Simulation summary

When ordered HfS1.5Te0.5 (space group P3m1) (on the lattice of Pt2S3Te) is calculated with rVV10, the calculated bandgap energy is 0.0 eV. We ran DFT (LDA) on NiBaF6 (space group R-3m) (+1.5% biaxial strain in the (0001) plane) and found that its calculated bandgap energy is 1.2 eV.